At the r²SCAN level, Mg2In4AlZnSn4 (I222) (-1.5% biaxial strain in the (010) plane) shows a DOS near E<sub>F</sub> (about ±0.4 eV) of 0.340 states/eV per atom and an average in-plane stress (tensile positive) of -1.579 GPa.